1. Cd₂Sb₂O₇ in P2₁: r²SCAN formation energy -1.4 eV/atom